DFT results

SevenNet-l3i5 (machine-learned potential) run on Nb5Te4 (I4/m), I substituting for Te, 1 in 12 (remark: doubtful: it relaxed to a cell whose proportions differ from the given one's by over 8%) finished: substitution energy = 0.88 eV
DFT-r2SCAN run on Sr3BeN2O (P4/mmm, tetragonal), substitutional Li on the Be site, site fraction 1/4 finished: substitution energy = 2.90 eV
DFT (LDA) run on Ga4NP3 (R3m), Sb substituting for P (site 2 of 3), 1 in 12 (remark: doubtful: it includes the strain energy of another functional's geometry) finished: substitution energy = 1.46 eV
MACE-MPA-0 (machine-learned potential) run on RbKAlF5 (Pmmm, orthorhombic), substitutional Tl on the K site, site fraction 1/4 finished: substitution energy = 2.19 eV
DFT-HSE06 run on MnWN2 (P6_3/mmc, hexagonal), substitutional Mo on the W site, site fraction 1/8 (remark: doubtful: it includes the strain energy of another functional's geometry) finished: substitution energy = 0.14 eV
DFT-HSE06 run on Cs2NaNbOF5 (I4mm, tetragonal), substitutional Ta on the Nb site, site fraction 1/4 finished: substitution energy = -0.13 eV
DFT-r2SCAN run on phenacite-type germanium nitride, substitutional Au on the Ge site, site fraction 1/18 finished: substitution energy = 7.16 eV
DFT-r2SCAN run on Zr6GaBi (Pm-3, cubic), substitutional Ge on the Ga site, site fraction 1/4 finished: substitution energy = -0.20 eV
r2SCAN+rVV10 run on Mo2V2STe7 (P3m1, trigonal), substitutional Fe on the vanadium site (6-fold site), site fraction 1/6 (remark: doubtful: it includes the strain energy of another functional's geometry) finished: substitution energy = 1.69 eV
DFT-HSE06 run on SrPdAgGe2 (I-4m2, tetragonal), substitutional In on the Pd site, site fraction 1/5 finished: substitution energy = 0.72 eV
PET-MAD-S 1.6 (machine-learned potential) run on Y2CdGe2 (P4/mbm, tetragonal), substitutional Sn on the Ge site, site fraction 1/12 finished: substitution energy = 0.56 eV
BLYP run on Ba2GeSe4 (P2_1/m, monoclinic), substitutional Sn on the Ge site, site fraction 1/4 (remark: doubtful: it includes the strain energy of another functional's geometry) finished: substitution energy = -0.02 eV
r2SCAN+rVV10 run on beryllium diphosphide (C2/c, monoclinic), substitutional Al on the P site (site 1 of 5), site fraction 1/16 finished: substitution energy = 2.34 eV
DFT-PBEsol run on SC16 GaAs (Pa-3), Si substituting for Ga, 1 in 32 (remark: doubtful) finished: substitution energy = 0.72 eV
DFT-PBEsol run on cubic SrTiO3 (Pm-3m), Br substituting for O, 1 in 24 finished: substitution energy = 5.66 eV
DFT-PBEsol run on chalcopyrite CuBS2, substitutional Se on the Cu site, site fraction 1/8 (remark: doubtful) finished: substitution energy = 3.70 eV
DFT-PBEsol run on CaRh6Ge3Sb (P-6m2, hexagonal), substitutional Sn on the Ge site, site fraction 1/9 finished: substitution energy = 0.53 eV
AM05 run on fergusonite yttrium niobate (C2/c, monoclinic), substitutional Si on the Nb site, site fraction 1/4 (remark: doubtful: it includes the strain energy of another functional's geometry) finished: substitution energy = 3.06 eV
DFT-PBEsol run on Zn3SbI3 (Pm, monoclinic), substitutional As on the Sb site, site fraction 1/4 finished: substitution energy = -0.45 eV
N12 run on CoMn2TiO6 (R3, rhombohedral), substitutional Cd on the Mn site (site 1 of 2), site fraction 1/8 (remark: doubtful) finished: substitution energy = 2.15 eV
DFT (LDA) run on In6NP4As (R3), Si substituting for P (site 2 of 2), 1 in 8 (remark: doubtful: it includes the strain energy of another functional's geometry) finished: substitution energy = 1.66 eV
DFT-HSE06 run on Ta2Se (P4/nmm, tetragonal), substitutional B on the Se site, site fraction 1/8 (remark: doubtful: it includes the strain energy of another functional's geometry) finished: substitution energy = 1.25 eV
mBEEF run on triclinic CaGe2O5, substitutional Na on the Ge site (site 1 of 3), site fraction 1/8 (remark: doubtful: it includes the strain energy of another functional's geometry) finished: substitution energy = 5.93 eV
DFT-r2SCAN run on Cu2Sb-type manganese aluminum germanide, substitutional In on the Al site, site fraction 1/8 finished: substitution energy = 0.90 eV
r2SCAN+rVV10 run on RbKAuAs (Ama2, orthorhombic), substitutional Zn on the Au site, site fraction 1/8 (remark: doubtful: it includes the strain energy of another functional's geometry) finished: substitution energy = 1.06 eV
optPBE-vdW run on trigonal dititanium carbide (R-3m, rhombohedral), substitutional P on the C site, site fraction 1/12 (remark: doubtful: it includes the strain energy of another functional's geometry) finished: substitution energy = 0.74 eV
rMS-RPBEl run on MoSn3S4Te4 (Cm), Bi substituting for Te (4-fold site), 1 in 8 (remark: doubtful: it includes the strain energy of another functional's geometry) finished: substitution energy = 0.16 eV
PET-OMat-S (machine-learned potential) run on B5P2As2Sb (Imm2, orthorhombic), substitutional C on the B site (next to 2 As and 2 Sb), site fraction 1/25 finished: substitution energy = 1.75 eV
DFT-PBEsol run on HfPdGe (P31m, trigonal), substitutional Bi on the Ge site (next to 6 Hf and 3 Pd), site fraction 1/9 finished: substitution energy = 2.06 eV
r2SCAN+rVV10 run on Ag2ZnSnS3Te (P1), Se substituting for S (site 2 of 2), 1 in 15 finished: substitution energy = 0.24 eV
DFT-PBEsol run on MgLa2GeO6 (R-3, rhombohedral), substitutional Sr on the La site, site fraction 1/6 finished: substitution energy = 3.52 eV
r2SCAN+SOC run on Sc2PdAu (P4/mmm), Zr substituting for Sc, 1 in 16 (remark: doubtful: it includes the strain energy of another functional's geometry) finished: substitution energy = 0.76 eV